Simulation summary

PBE0 run on α-quartz silica (P3_221), K_i–C_Si center finished: (+2/+1) thermodynamic transition level above the valence band edge = 1.04 eV, (+1/0) thermodynamic transition level above the valence band edge = 5.77 eV
r2SCAN run on cubic Laves phase TmAl2, (100)-oriented surface, outermost layer half a layer of Tm, subsurface 2 Al finished: surface energy per unit area = 1.54 J/m²
r2SCAN run on yttrium sulfide Y6S5 (C2/m), (131)-oriented surface, outermost layer Y6S5, subsurface Y6S5 finished: surface energy per unit area = 0.73 J/m²
r2SCAN run on Zr5CN4 (R-3m), (10-11)-oriented surface, outermost layer Zr, subsurface N, C, Zr and Zr finished: electron work function = 3.51 eV